| crystal | symmetry | case | method | closest Cu···Cu contact [Å] | closest Cu···Al contact [Å] | closest Al···Al contact [Å] |
|---|---|---|---|---|---|---|
| Al | Fm-3m, no. 225 | Cu randomly substituted for Al, 25.0 defects per 100 lattice sites | PBEsol | 2.64 | 2.51 | 2.60 |